DFT results

Task: estimate the a constant relaxation time in r²SCAN with spin-orbit coupling result for Li4CaBi2 in R-3m (temperature: 600, doping: 20).
Answer: Seebeck coefficient at 600 K and an electron concentration of 10²⁰ cm⁻³ in the constant relaxation time approximation -222 uV/K and S (p-type, 10²⁰ cm⁻³, 600 K, constant τ) 126 uV/K

Q: What does Boltzmann transport at a constant relaxation time (r²SCAN's bands fitted to HSE06's, with spin-orbit coupling) give for PbTe in R-3m (temperature: 600, bands: hse06, doping: 20)?
A: The Seebeck coefficient at 600 K and an electron concentration of 10²⁰ cm⁻³ in the constant relaxation time approximation is -112 uV/K, the n-type conductivity mass at 600 K and a doping level of 10²⁰ cm⁻³ is 0.19 m_0, the complexity factor (n-type, 10²⁰ carriers/cm³, 600 K) is 3.5, the doping-optimized n-type power factor at 600 K for a 10 fs scattering time is 18.2 μW/(cm K²), the peak thermoelectric power factor (PF) for electrons along the most favorable axis at 600 K with a constant relaxation time of 10 fs is 21.3 μW/(cm K²) and the ratio of the maximum n-type power factor along the best axis to the worst-axis power factor at the same carrier concentration and 600 K is 1.3.

Q: What does a constant relaxation time in r²SCAN with spin-orbit coupling give for Cu2MgHfSe4 in Pm (temperature: 600, doping: 20)?
A: The Seebeck coefficient at 600 K and an electron concentration of 10²⁰ cm⁻³ in the constant relaxation time approximation is -264 uV/K and the S (p-type, 10²⁰ cm⁻³, 600 K, constant τ) is 227 uV/K.

Q: What does a constant relaxation time in r²SCAN with spin-orbit coupling give for orthorhombic RbPbSb in Imm2 (temperature: 600, doping: 20)?
A: The Seebeck coefficient at 600 K and an electron concentration of 10²⁰ cm⁻³ in the constant relaxation time approximation is -297 uV/K and the S (p-type, 10²⁰ cm⁻³, 600 K, constant τ) is 205 uV/K.

Q: What does a constant relaxation time in r²SCAN with spin-orbit coupling give for tetragonal Li2CuTaSe4 in P-42m (temperature: 600, doping: 20)?
A: The Seebeck coefficient at 600 K and an electron concentration of 10²⁰ cm⁻³ in the constant relaxation time approximation is -254 uV/K and the S (p-type, 10²⁰ cm⁻³, 600 K, constant τ) is 330 uV/K.

Task: estimate the a constant relaxation time in r²SCAN with spin-orbit coupling result for triclinic Hg2O in P-1 (temperature: 600, doping: 20).
Answer: Seebeck coefficient at 600 K and an electron concentration of 10²⁰ cm⁻³ in the constant relaxation time approximation -134 uV/K and S (p-type, 10²⁰ cm⁻³, 600 K, constant τ) 330 uV/K

Q: What does a constant relaxation time in r²SCAN with spin-orbit coupling give for 2H-SnS2 in P-3m1 (temperature: 600, doping: 20)?
A: The Seebeck coefficient at 600 K and an electron concentration of 10²⁰ cm⁻³ in the constant relaxation time approximation is -280 uV/K and the S (p-type, 10²⁰ cm⁻³, 600 K, constant τ) is 435 uV/K.

Task: estimate the Boltzmann transport at a constant relaxation time (r²SCAN's bands fitted to HSE06's, with spin-orbit coupling) result for CsK2Ag3As2 in R-3m (temperature: 600, bands: hse06, doping: 20).
Answer: Seebeck coefficient at 600 K and an electron concentration of 10²⁰ cm⁻³ in the constant relaxation time approximation -135 uV/K, n-type conductivity mass at 600 K and a doping level of 10²⁰ cm⁻³ 0.39 m_0, complexity factor (n-type, 10²⁰ carriers/cm³, 600 K) 1.8, doping-optimized n-type power factor at 600 K for a 10 fs scattering time 26.6 μW/(cm K²), peak thermoelectric power factor (PF) for electrons along the most favorable axis at 600 K with a constant relaxation time of 10 fs 26.6 μW/(cm K²) and ratio of the maximum n-type power factor along the best axis to the worst-axis power factor at the same carrier concentration and 600 K 1.0

Q: What does a constant relaxation time in r²SCAN with spin-orbit coupling give for trigonal SrAlSnH in P3m1 (temperature: 600, doping: 20)?
A: The Seebeck coefficient at 600 K and an electron concentration of 10²⁰ cm⁻³ in the constant relaxation time approximation is -218 uV/K and the S (p-type, 10²⁰ cm⁻³, 600 K, constant τ) is 126 uV/K.

Q: What does a constant relaxation time in r²SCAN with spin-orbit coupling give for trigonal SrGaSiH in P3m1 (temperature: 600, doping: 20)?
A: The Seebeck coefficient at 600 K and an electron concentration of 10²⁰ cm⁻³ in the constant relaxation time approximation is -194 uV/K and the S (p-type, 10²⁰ cm⁻³, 600 K, constant τ) is 166 uV/K.

Task: estimate the Boltzmann transport at a constant relaxation time (r²SCAN's bands fitted to HSE06's, with spin-orbit coupling) result for orthorhombic ordered Na0.25Li0.75H in Cmmm (temperature: 600, bands: hse06, doping: 20).
Answer: Seebeck coefficient at 600 K and an electron concentration of 10²⁰ cm⁻³ in the constant relaxation time approximation -209 uV/K, n-type conductivity mass at 600 K and a doping level of 10²⁰ cm⁻³ 0.50 m_0, complexity factor (n-type, 10²⁰ carriers/cm³, 600 K) 3.3, doping-optimized n-type power factor at 600 K for a 10 fs scattering time 33.7 μW/(cm K²), peak thermoelectric power factor (PF) for electrons along the most favorable axis at 600 K with a constant relaxation time of 10 fs 34.5 μW/(cm K²) and ratio of the maximum n-type power factor along the best axis to the worst-axis power factor at the same carrier concentration and 600 K 1.1

Q: What does Boltzmann transport at a constant relaxation time (r²SCAN's bands fitted to HSE06's, with spin-orbit coupling) give for rhombohedral KLi2Cu3As2 in R-3m (temperature: 600, bands: hse06, doping: 20)?
A: The Seebeck coefficient at 600 K and an electron concentration of 10²⁰ cm⁻³ in the constant relaxation time approximation is -232 uV/K, the n-type conductivity mass at 600 K and a doping level of 10²⁰ cm⁻³ is 0.37 m_0, the complexity factor (n-type, 10²⁰ carriers/cm³, 600 K) is 7.0, the doping-optimized n-type power factor at 600 K for a 10 fs scattering time is 51.6 μW/(cm K²), the peak thermoelectric power factor (PF) for electrons along the most favorable axis at 600 K with a constant relaxation time of 10 fs is 75.4 μW/(cm K²) and the ratio of the maximum n-type power factor along the best axis to the worst-axis power factor at the same carrier concentration and 600 K is 16.3.